Simulation summary

* potassium chromium bromide K$_2$CrBr$_4$ (space group Cmce): r²SCAN+rVV10 fit to orders, Monte Carlo Curie temperature by the fit to orders 288 K
* chromium tantalum oxide Cr$_2$TaO$_6$ (space group P2$_1$): r²SCAN+U+rVV10 fit to orders, Monte Carlo Curie temperature by the fit to orders 334 K
* chromium vanadium tungsten oxide Cr$_2$VWO$_8$ (space group C2/m), transition: Curie: PBE+U fit to orders, Monte Carlo Curie temperature by the fit to orders 120 K
* iron vanadium oxide Fe$_3$VO$_6$ (space group R3), transition: Curie: r²SCAN+U fit to orders, Monte Carlo Curie temperature by the fit to orders 618 K
* lithium chromium oxide LiCr$_2$O$_4$ (space group Pmc2$_1$): r²SCAN+U fit to orders, Monte Carlo Curie temperature by the fit to orders 332 K
* tavorite-type VPO$_4$F: r²SCAN+U fit to orders, Monte Carlo Curie temperature by the fit to orders 8 K
* CrTeI (space group I41md), transition: Curie: r²SCAN+rVV10 fit to orders, Monte Carlo Curie temperature by the fit to orders 278 K
* potassium nickel chromium fluoride KNiCrF$_6$ (space group F$\bar{4}$3m), transition: Curie: r²SCAN+U fit to orders, Monte Carlo Curie temperature by the fit to orders 101 K
* MnCl2 (space group P2/m), transition: Curie: r²SCAN+U fit to orders, Monte Carlo Curie temperature by the fit to orders 50 K
* magnesium cobalt oxide MgCo$_2$O$_3$ (space group C2/m), transition: Curie: r²SCAN+U fit to orders, Monte Carlo Curie temperature by the fit to orders 161 K
* cesium iron oxide CsFeO$_2$ (space group Cc), transition: Curie: r²SCAN+U fit to orders, Monte Carlo Curie temperature by the fit to orders 862 K
* manganese titanium oxide MnTi$_3$O$_6$ (space group P1), transition: Curie: r²SCAN+U fit to orders, Monte Carlo Curie temperature by the fit to orders 74 K
* nickel iron titanium oxide NiFe$_2$TiO$_6$ (space group R3), transition: Curie: r²SCAN+U fit to orders, Monte Carlo Curie temperature by the fit to orders 193 K
* LiMn2VO6 (space group R3), transition: Curie: r²SCAN+rVV10 fit to orders, Monte Carlo Curie temperature by the fit to orders 235 K
* TiWO4 (space group I41md), transition: Curie: r²SCAN+U fit to orders, Monte Carlo Curie temperature by the fit to orders 110 K
* iron chromium oxide Fe$_2$CrO$_4$ (space group Imma), transition: Curie: r²SCAN+U fit to orders, Monte Carlo Curie temperature by the fit to orders 379 K; vs expt.: Fe2CrO4 (spinel, Fd-3m): Curie temperature = 473 K